We ran GGA-PBE on Cu ((001) plane strained biaxially by +0.75%) and found that its ρλ perpendicular to the c-axis is 6.772 10⁻¹⁶ Ω m², its ρλ product along [001] is 6.824 10⁻¹⁶ Ω m², its strain energy is 0.233 meV per atom and its average in-plane stress (σxx + σyy)/2 (tensile > 0) is 0.602 GPa.
When beta-Sn (-2.4% biaxial strain in (001), no Poisson relaxation) is calculated with GGA-PBEsol, the ρλ perpendicular to the c-axis is 7.888 10⁻¹⁶ Ω m², the ρλ product along [001] is 8.938 10⁻¹⁶ Ω m², the strain energy is 15.21 meV per atom and the average in-plane stress (σxx + σyy)/2 (tensile > 0) is -4.108 GPa.
When TiN (+1% strain applied along the [111] axis) is calculated with GGA-PBEsol, the ρλ perpendicular to the c-axis is 5.896 10⁻¹⁶ Ω m², the ρλ product along [001] is 6.159 10⁻¹⁶ Ω m², the strain energy is 1.213 meV per atom and the uniaxial tensile stress (negative in compression) is 4.318 GPa.
When hexagonal MoP is calculated with r2SCAN meta-GGA, the ρλ perpendicular to the c-axis is 12.86 10⁻¹⁶ Ω m² and the ρλ product along [001] is 9.096 10⁻¹⁶ Ω m².